MACE-MPA-0 (machine-learned potential) predicts that trigonal AlAsIn2P2 (space group P3m1) has a C44 of 23.82 GPa, a VRH Poisson's ratio of 0.322, a HV (empirical estimate) of 4.400 GPa, a longitudinal sound velocity vl (polycrystalline) of 5.085 km/s, an isotropic aggregate VS of 2.605 km/s and an elastic-constant Debye temperature TD of 295.7 K.
MACE-MPA-0 (machine-learned potential) predicts that rhombohedral tin silicide (Sn3Si7) (space group R3m) has a C44 of 28.57 GPa.
PBE+D3(BJ) gives trigonal Hg3MgS2Te2 (space group P3m1) (remark: doubtful) a C44 of 9.72 GPa, a VRH Poisson's ratio of 0.409, a longitudinal sound velocity vl (polycrystalline) of 3.061 km/s, an isotropic aggregate VS of 1.200 km/s and an elastic-constant Debye temperature TD of 130.8 K.
PET-MAD-S 1.6 (machine-learned potential) gives HfMo3N4 (space group P-3m1) a C44 of 232.5 GPa.
MACE-MPA-0 (machine-learned potential) predicts that trigonal Co2IN (space group P3m1) has a C44 of 20.60 GPa, a VRH Poisson's ratio of 0.337, a longitudinal sound velocity vl (polycrystalline) of 3.366 km/s, an isotropic aggregate VS of 1.667 km/s and an elastic-constant Debye temperature TD of 220.2 K.
MACE-MPA-0 (machine-learned potential) predicts that tetragonal Pt-Ni-Cu compound PtNi4Cu5 (space group P4/mmm) has a C44 of 120.4 GPa and a VRH Poisson's ratio of 0.375.
SevenNet-0 (machine-learned potential) gives rhombohedral lithium niobium osmium selenide (Li2NbOsSe6) (space group R3) a C44 of 5.57 GPa.
PBE gives rhombohedral lithium gallium aluminum germanide (Li2GaAlGe2) (space group R3m) a C44 of 41.30 GPa, a VRH Poisson's ratio of 0.173, a longitudinal sound velocity vl (polycrystalline) of 5.416 km/s, an isotropic aggregate VS of 3.404 km/s and an elastic-constant Debye temperature TD of 422.8 K.
PET-OMat-S (machine-learned potential) gives rhombohedral C5Si4Sn (space group R3m) a C44 of 132.1 GPa, a VRH Poisson's ratio of 0.170, a HV (empirical estimate) of 22.75 GPa, a longitudinal sound velocity vl (polycrystalline) of 9.540 km/s, an isotropic aggregate VS of 6.014 km/s and an elastic-constant Debye temperature TD of 870.4 K.
MACE-MPA-0 (machine-learned potential) gives RbSn2N3O12 (space group R-3) a C44 of 55.26 GPa, a VRH Poisson's ratio of 0.244, a longitudinal sound velocity vl (polycrystalline) of 5.823 km/s, an isotropic aggregate VS of 3.387 km/s and an elastic-constant Debye temperature TD of 489.8 K.
MACE-MPA-0+D3(BJ) (machine-learned potential) gives BiIn2GaO6 (space group R3) a C44 of 52.36 GPa, a VRH Poisson's ratio of 0.328, a longitudinal sound velocity vl (polycrystalline) of 5.185 km/s, an isotropic aggregate VS of 2.626 km/s and an elastic-constant Debye temperature TD of 375.0 K.
PET-MAD-S 1.6 (machine-learned potential) gives tetragonal As4In5P (space group I-4m2) a C44 of 34.12 GPa, a VRH Poisson's ratio of 0.310, a HV (empirical estimate) of 3.748 GPa, a longitudinal sound velocity vl (polycrystalline) of 4.090 km/s, an isotropic aggregate VS of 2.145 km/s and an elastic-constant Debye temperature TD of 235.7 K.